{"formula": "rock-salt GaTe", "sg": "Fm-3m", "case": "B substituting for Te, 3.7% B", "xc": "DFT (PBEsol)", "electronic density of states near the Fermi level (within about 0.4 eV) [states/eV per atom]": 0.376}
{"formula": "O8Si3Ti", "sg": "P3m1, trigonal", "xc": "DFT (r2SCAN)", "remark": "doubtful: the cell and its end members may not have kept one structure", "formation energy referenced to the P63/mmc phases of SiO2 and TiO2 [meV/atom]": 27.58}
{"formula": "Al2BaMg6", "sg": "P4/mmm, tetragonal", "xc": "DFT (PBEsol)", "ΔEf [eV per atom]": -0.08}
{"formula": "Sc3Cu4Si4", "sg": "C2/m", "xc": "TM", "electronic density of states near the Fermi level (within about 0.4 eV) [states/eV per atom]": 0.261}
{"formula": "OPdSc3", "sg": "Cmcm, orthorhombic", "case": "neutral scandium monovacancy (V_Sc) (14-fold site), supercell size: 30 atoms, reference: pure elements", "xc": "DFT (r2SCAN)", "formation energy E_f [eV]": 2.44}
{"formula": "Fe5Ir4(110) slab", "sg": "I4/mmm, tetragonal", "case": "d_slab = 11.0 Å", "xc": "DFT (r2SCAN)", "surface formation energy [J m⁻²]": 2.57}
{"formula": "Cd3HgS3Se", "sg": "Cm", "case": "(010) surface, 10.4 Å film", "xc": "r2SCAN+D4", "remark": "doubtful: it includes the strain energy of another functional's geometry", "surface formation energy [J m⁻²]": 0.43}
{"formula": "GaInTe(11-20) slab", "sg": "P3m1, trigonal", "case": "d_slab = 4.2 Å", "xc": "DFT (LDA)", "remark": "doubtful: it includes the strain energy of another functional's geometry", "surface formation energy [J m⁻²]": 0.46}
{"formula": "Pt4Se5Te5Ti", "sg": "P3m1, trigonal", "case": "neutral native titanium interstitial (Ti_i), 45 atoms/cell", "xc": "DFT (r2SCAN)", "electronic density of states near the Fermi level (within about 0.4 eV) [states/eV per atom]": 0.390, "degree of spin polarisation around EF [%]": 23.24, "cell spin magnetic moment [Bohr magnetons]": 3.275, "maximum atom-resolved spin moment [Bohr magnetons]": 1.011}
{"formula": "Cd4HgZnTe6", "sg": "R3", "xc": "hybrid DFT (HSE06)", "lattice parameter a [Å]": 7.939, "lattice constant c [Å]": 22.56}
{"formula": "GeHfSe(100) slab", "sg": "P4/nmm, tetragonal", "case": "d_slab = 14.7 Å", "xc": "hybrid DFT (HSE06)", "remark": "doubtful: the k-mesh, or the interpolation on it, may be too coarse", "WF [eV]": 4.39}
{"formula": "NbPt", "sg": "P4/mmm, tetragonal", "case": "neutral platinum monovacancy (V_Pt), 32-atom host supercell, Nb-rich regime", "xc": "MACE-MPA-0 (machine-learned potential)", "formation energy E_f [eV]": 2.00}
{"formula": "Pt2Au", "case": "(0001) film, about 14 Å thick ({111} on the underlying cubic axes)", "xc": "HLE17", "WF [eV]": 6.67}
{"formula": "FeNi6(11-20) slab", "sg": "R-3, rhombohedral", "case": "d_slab = 9.8 Å", "xc": "SevenNet-0 (machine-learned potential)", "surface formation energy [J m⁻²]": 2.14}
{"formula": "Ti5CuNi2", "sg": "I4/mmm", "xc": "DFT (r2SCAN)", "incompressibility [GPa]": 144}
{"formula": "SnTiZr(001) slab", "sg": "P4/nmm, tetragonal", "case": "d_slab = 7.7 Å", "xc": "HSE12", "electronic density of states near the Fermi level (within about 0.2 eV) [states/eV per atom]": 0.427}